| compound | method | shortest nearest-neighbour distance across the interface [Å] | interface dipole Δ [eV] |
|---|---|---|---|
| film of YNi2 (100) on CaZnF4 (001) | r2SCAN+rVV10 | 2.21 | -0.444 |